r2SCAN run on ReTiCe₂N₆ (space group P2₁/c, #14) finished: reflectance at 450 nm = 44 %, reflectance at 550 nm = 47 %, reflectance at 633 nm = 47 %, reflectance at 650 nm = 47 %
r2SCAN run on MgLa₂Ba (space group P4mm, #99) finished: reflectance at 450 nm = 60 %, reflectance at 550 nm = 62 %, reflectance at 633 nm = 65 %, reflectance at 650 nm = 64 %
r2SCAN run on Pd₂Ti₂Hf (space group I4/mmm, #139) finished: reflectance at 450 nm = 54 %, reflectance at 550 nm = 64 %, reflectance at 633 nm = 62 %, reflectance at 650 nm = 62 %
r2SCAN run on Zn₂PtPd (space group Fm-3m, #225) finished: reflectance at 450 nm = 51 %, reflectance at 550 nm = 51 %, reflectance at 633 nm = 58 %, reflectance at 650 nm = 59 %
r2SCAN run on Pd₃IrSr₂Sb₄ (space group P-4m2, #115) finished: reflectance at 450 nm = 34 %, reflectance at 550 nm = 43 %, reflectance at 633 nm = 54 %, reflectance at 650 nm = 57 %
r2SCAN run on YPS (space group P4/nmm, #129) finished: reflectance at 450 nm = 22 %, reflectance at 550 nm = 44 %, reflectance at 633 nm = 55 %, reflectance at 650 nm = 56 %
r2SCAN run on NiAgSb2 (space group P-3m1) finished: reflectance at 450 nm = 53 %, reflectance at 550 nm = 62 %, reflectance at 633 nm = 65 %, reflectance at 650 nm = 66 %
r2SCAN run on Ga₃Ni₂Zr (space group P6/mmm, #191) finished: reflectance at 450 nm = 46 %, reflectance at 550 nm = 48 %, reflectance at 633 nm = 50 %, reflectance at 650 nm = 50 %
r2SCAN run on ZrPd8Ga2 (space group C2/m) finished: reflectance at 450 nm = 56 %, reflectance at 550 nm = 55 %, reflectance at 633 nm = 55 %, reflectance at 650 nm = 55 %
r2SCAN run on GaPd₂Sr₅ (space group I4/mcm, #140) finished: reflectance at 450 nm = 52 %, reflectance at 550 nm = 53 %, reflectance at 633 nm = 53 %, reflectance at 650 nm = 53 %
r2SCAN run on Co₂ScSi₃ (space group C2/m, #12) finished: reflectance at 450 nm = 46 %, reflectance at 550 nm = 47 %, reflectance at 633 nm = 47 %, reflectance at 650 nm = 47 %
r2SCAN run on Pd₃Sc₅ (space group P6₃/mcm, #193) finished: reflectance at 450 nm = 40 %, reflectance at 550 nm = 52 %, reflectance at 633 nm = 59 %, reflectance at 650 nm = 59 %
r2SCAN run on Ir₂HfSc₂ (space group P-3m1, #164) finished: reflectance at 450 nm = 51 %, reflectance at 550 nm = 53 %, reflectance at 633 nm = 50 %, reflectance at 650 nm = 49 %
r2SCAN run on RhPtZn4 (space group C2/m) finished: reflectance at 450 nm = 50 %, reflectance at 550 nm = 55 %, reflectance at 633 nm = 58 %, reflectance at 650 nm = 59 %
r2SCAN run on CuPd₅Mg₄ (space group P4/mmm, #123) finished: reflectance at 450 nm = 55 %, reflectance at 550 nm = 61 %, reflectance at 633 nm = 69 %, reflectance at 650 nm = 70 %
r2SCAN run on La3Pt4Sn4 (space group Immm) finished: reflectance at 450 nm = 36 %, reflectance at 550 nm = 39 %, reflectance at 633 nm = 41 %, reflectance at 650 nm = 43 %